With harmonic transition-state theory on rev-vdW-DF2, we obtain for the reaction Ru(dmpd)2* → Ru(dmpd)* + dmpd* on Ru(0001) precovered with 3.8 NH per nm² (1.59 nm² cell, dmpd: 2,4-dimethylpentadienyl) (remark: this method missed its lab check on clean surfaces' barriers; the path may rise further; any barrier to entering the layer is left out; only an estimate, as no saddle converged; may be too fast, as any rise to the separated fragments isn't counted) a log10 of the reaction probability per collision from the gas (300 °C, if the layer doesn't block it) of -1.8. Calculations on HCOOH* dissociation to HCOO* + H* on (CH₃)₃CN/Mo(321) with 3.0 (CH₃)₃CN species/nm² (A = 1.67 nm²) with harmonic transition-state theory on r²SCAN+rVV10//rev-vdW-DF2 (remark: the same calculation in rev-vdW-DF2 missed its lab check on clean surfaces' barriers; the layer has a lower arrangement that the search missed; counts from the reactant's rearranged layer; the search may have missed a lower arrangement of the layer; any barrier to entering the layer is left out) yield a log10 of the reaction probability per collision from the gas (300 °C, if the layer doesn't block it) of 0.0.